Formula	Symmetry	System	Theory	Theoretical band gap [eV]
In2TeS	Ima2	+4.5% shear strain between [100] and [010]	DFT (PBE)	0.00